PET-MAD-S 1.6 (machine-learned potential) predicts that CaYAgIn [F-43m, No. 216] has a lowest ω_opt(Γ) (< 0 if imaginary) of 57.86 cm-1.
vdW-DF3-opt2 predicts that TiVInC [P-6m2] has a ΔEf of -0.57 eV atom⁻¹.
r2SCAN gives Cr3Co4Zn [R-3m] (remark: without LO-TO splitting) a highest phonon wavenumber at q = 0 (without LO–TO splitting) of 283 cm-1.
BLYP+D3(BJ) predicts that Hg5S4Te [I-4] (remark: doubtful: it includes the strain energy of another functional's geometry) has a ΔEf of -0.43 eV atom⁻¹.
PET-OMat-S (machine-learned potential) predicts that NiCu4Al5 [P4/mmm, No. 123] has a polycrystalline shear modulus in the Voigt-Reuss-Hill approximation of 27.68 GPa, a polycrystalline Young's modulus (Hill) of 77.21 GPa, an elastic modulus C11 of 144.4 GPa, an elastic modulus C12 of 121.9 GPa, an elastic modulus C13 of 121.2 GPa and an elastic modulus C33 of 119.0 GPa.
r2SCAN predicts that TlInS [Cmcm, No. 63] (biaxially strained by -2.4% in the (001) plane, cell otherwise fixed) has a near-Fermi-level density of states (DOS, window half-width ≈ 0.2 eV) of 0.186 states/eV per atom, an energy difference ΔE with respect to the unstrained lattice of 8.317 meV per atom and a direction-averaged in-plane stress σip (positive for tension) of -2.033 GPa.
PBEsol predicts that Ti7Ir [Pm-3, No. 200] has an average volume per atom of 15.8 Å3/atom.
BLYP predicts that Nb2GaP [R-3m, No. 166] has a lowest ω_opt(Γ) (< 0 if imaginary) of 141.8 cm-1.
EAM (force field) predicts that Zr2Co [I4/mcm, No. 140] (remark: doubtful: it relaxed to a cell whose proportions differ from the given one's by over 8%; without LO-TO splitting) has a highest phonon wavenumber at q = 0 (without LO–TO splitting) of 267 cm-1.
GAM gives Be2STe [I-42d, No. 122] (+3.6% equibiaxial strain in (001)) an energy difference ΔE with respect to the unstrained lattice of 17.10 meV per atom and a direction-averaged in-plane stress σip (positive for tension) of 3.942 GPa.
r2SCAN+rVV10 gives Li2TeBr6 [R-3, No. 148] an average volume per atom of 27.3 Å3/atom.
PBEsol gives Ba3Sc2S6 [I4/mmm, No. 139] a harmonic mean of the directional hole effective masses of 0.610 m_e, a polycrystalline shear modulus in the Voigt-Reuss-Hill approximation of 24.88 GPa, a polycrystalline Young's modulus (Hill) of 64.63 GPa, an elastic modulus C11 of 94.15 GPa and an elastic modulus C12 of 45.79 GPa.
r2SCAN gives Hf2Au3Ag [P4mm, No. 99] a near-Fermi-level density of states (DOS, window half-width ≈ 0.2 eV) of 0.489 states/eV per atom, an elastic modulus C11 of 167.7 GPa, an elastic modulus C12 of 169.8 GPa, an elastic modulus C13 of 119.7 GPa, an elastic modulus C33 of 279.2 GPa and an elastic modulus C44 of 57.80 GPa.
TM gives AuZn5 [P-62m] (at 7.5 GPa) a near-Fermi-level density of states (DOS, window half-width ≈ 0.2 eV) of 0.151 states/eV per atom.
SevenNet-l3i5 (machine-learned potential) gives Nb3VAu2 [P1, No. 1] (remark: doubtful: it relaxed to a cell whose proportions differ from the given one's by over 8%) a maximum zone-centre vibrational frequency of the computational cell of 219.0 cm-1 and an E_mix (ref. V2Au and Nb2Au, both C2/m) of -25.95 meV per atom.
GW (G0W0 from r2SCAN) gives MgCN2 [R-3m] (+0.5% uniaxial strain along [0001]) a calculated band gap of 6.47 eV.
PBEsol gives CaZr2Ir2 [I4/mmm, No. 139] (+1.5% equibiaxial strain in (001)) an average volume per atom of 22.2 Å3/atom.
PBEsol predicts that SrCdS2O8 [R-3] (remark: without LO-TO splitting) has a highest phonon wavenumber at q = 0 (without LO–TO splitting) of 1146 cm-1.
r2SCAN predicts that SrMgZnGa2 [I-4m2, No. 119] (+1.5% equibiaxial strain in (110)) has a near-Fermi-level density of states (DOS, window half-width ≈ 0.2 eV) of 0.414 states/eV per atom, an energy difference ΔE with respect to the unstrained lattice of 3.073 meV per atom and a direction-averaged in-plane stress σip (positive for tension) of 1.484 GPa.
PBEsol gives V2PdCu [P4/mmm, No. 123] an elastic modulus C13 of 153.0 GPa, an elastic modulus C33 of 305.1 GPa, an elastic modulus C44 of 127.0 GPa, a direction-averaged ωp of 5.154 eV, a bare in-plane plasma frequency ωp,ab of 5.585 eV and a Drude plasma energy ħω_p along the c axis of 4.160 eV.
PET-OMat-S (machine-learned potential) gives Hg2Zn3S2Se3 [R3m, No. 160] a lowest ω_opt(Γ) (< 0 if imaginary) of 22.52 cm-1.
HSE06 predicts that RaS [P63/mmc, No. 194] has an average volume per atom of 35.3 Å3/atom.
MACE-MPA-0 (machine-learned potential) predicts that Al4NP3 [P3m1, No. 156] has a polycrystalline shear modulus in the Voigt-Reuss-Hill approximation of 41.88 GPa, a polycrystalline Young's modulus (Hill) of 110.5 GPa, an elastic modulus C11 of 150.1 GPa, an elastic modulus C12 of 73.35 GPa, an elastic modulus C13 of 67.02 GPa and an elastic modulus C33 of 206.2 GPa.
PBEsol gives TiNbZn [Imm2] a calculated band gap of 0.00 eV.
rev-vdW-DF2 gives Pt6GaGe [I-42m] a near-Fermi-level density of states (DOS, window half-width ≈ 0.2 eV) of 0.542 states/eV per atom.
HSE06 gives Li2Al2SeS3 [C2, No. 5] a lowest ω_opt(Γ) (< 0 if imaginary) of 109.6 cm-1.
r2SCAN predicts that CuAlSTe [Cc] (+2% biaxial strain in the (001) plane) has a lowest ω_opt(Γ) (< 0 if imaginary) of 70.91 cm-1, a one-third of the trace of the high-frequency dielectric tensor of 7.463 and a polarization-averaged long-wavelength refractive index of 2.732.
PBEsol gives Cu2CdSnSSe3 [Cm, No. 8] (ε_[010] = +3%, uniaxial) an energy difference ΔE with respect to the unstrained lattice of 4.343 meV per atom and a uniaxial stress (tension positive) of 2.013 GPa.
PBEsol predicts that Ba4CaSe5 [I4/mmm, No. 139] has a lowest ω_opt(Γ) (< 0 if imaginary) of 33.16 cm-1, a one-third of the trace of the high-frequency dielectric tensor of 5.583, a polarization-averaged long-wavelength refractive index of 2.363 and an optical anisotropy Δn (ne − no) of 0.004.
r2SCAN gives RbKCd2As2 [P4mm, No. 99] a lowest ω_opt(Γ) (< 0 if imaginary) of 63.61 cm-1, an average lattice thermal conductivity at 300 K of 1.684 W/m·K, a lattice thermal conductivity perpendicular to the c axis at 300 K of 2.111 W/m·K, a c-axis κ_lat at 300 K of 0.831 W/m·K and an average lattice thermal conductivity of the isotopically pure crystal at 300 K of 1.690 W/m·K.
PBEsol predicts that Li2ZnSnS3Se [P1, No. 1] has an average electron effective mass of 0.32 m_e.
r2SCAN gives LiPr2Se3H [Immm, No. 71] a net spin moment of 0.57 Bohr magnetons per atom.